| Formula | Symmetry | Case | experimental value | Theory | Remark | Result |
|---|---|---|---|---|---|---|
| rhombohedral CsScSSe | R3m, #160 | - | - | MS2 | - | formation energy from the elements -1.80 eV per atom |
| monoclinic MnTiVO4 | Cm, #8 | - | - | r2SCAN | doubtful: the average over energy may be far from the value at the Fermi level itself, and can even change the other way | DOS within ~0.2 eV of E_F 0.179 states/eV per atom |
| orthorhombic Ti3GaN | Cmcm, #63 | - | - | r2SCAN | - | frequency of the lowest Γ-point optical mode (negative values denote imaginary frequencies) 140.4 cm^-1 |
| R-Nb2O5 | - | -2% biaxial strain in the (010) plane | unstrained Nb2O5 (phase not stated): electron mass = 3 m_e (density-of-states) | HSE06 | - | conduction-band effective mass 0.57 mₑ |
| hexagonal TaNbIr6 | P-6m2, #187 | - | - | optB88-vdW | - | DOS within ~0.2 eV of E_F 0.366 states/eV per atom |
| tetragonal Li2CP2 | I4/mmm, #139 | - | - | MACE-MPA-0 (machine-learned potential) | doubtful: it relaxed to a cell whose proportions differ from the given one's by over 8% | mean atomic volume 23.3 Å3/atom |
| Zr4S6SeTe | P3m1 | - | - | r²SCAN+rVV10 | - | mean atomic volume 24.2 Å3/atom |
| tetragonal Sc2AuTl | P4/mmm, #123 | - | - | HSE06 | - | frequency of the lowest Γ-point optical mode (negative values denote imaginary frequencies) 51.57 cm^-1 |
| Ba2UCuS6 | Fm-3m | - | - | SevenNet-l3i5 (machine-learned potential) | without LO-TO splitting | maximum zone-center phonon frequency (no LO-TO splitting) 387 cm^-1 |
| ZrNbCN | Pmma | -0.5% biaxial strain in the (001) plane | - | SevenNet-0 (machine-learned potential) | - | mean atomic volume 11.9 Å3/atom |
| hexagonal BaAl2O4 | P6_322, #182 | +2.4% uniaxial strain along [0001], other dimensions held | - | r2SCAN | - | strain energy E_s 5.297 meV per atom; uniaxial tensile stress (negative in compression) 5.141 GPa |
| tetragonal Mn2Fe3Co2Ni3 | P4/mmm, #123 | - | - | HISS | - | net spin moment 2.16 μB per atom |
| C20H12N4S4 | C2/c | at 2 GPa | - | DD-RSH-CAM | - | calculated minimum direct energy gap 2.349 eV |
| tetragonal La4ZnCdAs8 | I-42m, #121 | - | - | PET-OMat-S (machine-learned potential) | - | mean atomic volume 24.9 Å3/atom |
| triclinic Na8Mo2N4SO3 | P1, #1 | at 5 GPa | - | MACE-MPA-0 (machine-learned potential) | - | mean atomic volume 15.2 Å3/atom |
| monoclinic YC2 | C2/c, #15 | - | YC2 (I4/mmm): formation enthalpy = -26 kcal/mol (298.15 K) | HSE06 | - | formation energy from the elements -0.30 eV per atom |
| orthorhombic Rb2Zn3Cd5P2As4 | Fmm2, #42 | on the lattice of Cs2Zn3Cd5P2As4 | - | r2SCAN | - | calculated E_gap 0.57 eV |
| orthorhombic MnNi2Al | Cmmm, #65 | on the lattice of MnPt2Al | - | PBEsol | - | average nearest-neighbor distance ⟨d_NN⟩ 2.675 Å; mean bond length between the Ni site and its 12 nearest neighbours 2.726 Å |
| GePbC | P-3m1 | - | - | rev-vdW-DF2 | - | DOS within ~0.2 eV of E_F 0.190 states/eV per atom |
| trigonal ZrMo2O8 | P-3m1, #164 | -1% uniaxial strain along [11-20] | - | HSE06 | - | calculated E_gap 4.52 eV |
| orthorhombic HfTiCr4 | Pmma, #51 | -4.5% uniaxial strain along [100] | - | PET-OMat-S (machine-learned potential) | - | strain energy E_s 17.03 meV per atom; uniaxial tensile stress (negative in compression) -8.857 GPa |
| triclinic Al5GaN5As | P1, #1 | - | - | HSE06 | - | conduction-band effective mass 0.27 mₑ |
| LaAu2ScO4 | C2/m | - | - | SevenNet-l3i5 (machine-learned potential) | - | bulk modulus K 107 GPa |
| monoclinic Rb2Na2Ag2SbP | Pm, #6 | - | - | HSE06 | - | absorption edge at α = 10 μm⁻¹ 1.945 eV; optical reflectivity at a wavelength of 589 nm 33.27 %; index of refraction at 589 nm 3.574; imaginary refractive index (589 nm) 0.708; index of refraction at 193 nm 0.863; imaginary refractive index (193 nm) 1.484 |